r2SCAN gives KAuTl2 in P6_3/mmc (treated as non-magnetic) a ΔE_f of -0.16 eV/atom.
r2SCAN+rVV10 predicts that Tl2GeTe3 in Pnma has a ΔE_f of -0.25 eV/atom.
r2SCAN predicts that BaSiN2 in I-42d has a ΔE_f of -1.26 eV/atom.
r2SCAN gives BaIr2Ge2 in I4/mmm a ΔE_f of -0.70 eV/atom.
r2SCAN+rVV10 gives KBe4As3 in P4/mmm a ΔE_f of -0.36 eV/atom.
PBE gives FeB4 in P42/nmc a ΔE_f of -0.07 eV/atom.
r2SCAN predicts that NaCdF3 in Pnma has a ΔE_f of -2.65 eV/atom.
r2SCAN gives AgFe3Se5 in P1 a ΔE_f of -0.31 eV/atom.